First-principles data

Q: What does r2SCAN give for the ZrTi$_5$C$_6$(131) surface in C2/m, no. 12 (remark: on (131), O next to Zr, H to C)?
A: The energy of H2O's fragments side by side in r2SCAN is -1.06 eV.